ion-pair production in the gas phase (e + N2H → N2⁺ + H⁻ + e), parent molecule: diazenyl radical by r²SCAN-D4//ωB97X-D3(BJ) (remark: not checked against measurements; the neutral has a lower form) → thermochemical onset at 0 K 14.84 eV
gas-phase EI fragmentation pathway RuBr2(CO) + e⁻ → [RuBr2]⁺ + CO + 2e⁻ by r²SCAN-D4//ωB97X-D3(BJ) (remark: not checked against measurements; a ground state's spin is unsure) → thermochemical onset at 0 K 10.83 eV
gas-phase dissociative ionization e⁻ + SnCl2(py) → SnCl(py)⁺ + Cl + 2 e⁻, py: pyridine by PBE0-D3(BJ)//ωB97X-D3(BJ) (remark: not checked against measurements) → thermochemical onset at 0 K 9.80 eV
ion-pair production in the gas phase (e + GaFBr → GaBr⁺ + F⁻ + e) by CCSD(T)//ωB97X-D3(BJ) (remark: not checked against measurements) → thermochemical onset at 0 K 9.42 eV
gas-phase dissociative electron attachment e⁻ + As(SiMe3)Cl2 → AsCl2 + SiMe3⁻ by r²SCAN-D4//ωB97X-D3(BJ) (remark: not checked against measurements) → thermochemical onset at 0 K 1.88 eV
gas-phase dissociative ionization e⁻ + GaMe2(AsH3) → GaMe2⁺ + AsH3 + 2 e⁻ by ωB97M-V//ωB97X-D3(BJ) (remark: not checked against measurements) → thermochemical onset at 0 K 6.04 eV
dissociative ionization of gaseous ScCl2Br into ScCl2 + Br⁺ + 2 e⁻ by electron impact by PBE0-D3(BJ)//ωB97X-D3(BJ) (remark: not checked against measurements) → thermochemical onset at 0 K 16.30 eV
gas-phase dissociative ionization e⁻ + CF3CH=CF2 → CF3CHCF⁺ (rearranged) + F + 2 e⁻, parent molecule: 1,1,3,3,3-pentafluoropropene by B2GP-PLYP-D3(BJ)//ωB97X-D3(BJ) (remark: this method's mean absolute error is over its lab check's limit) → thermochemical onset at 0 K 12.33 eV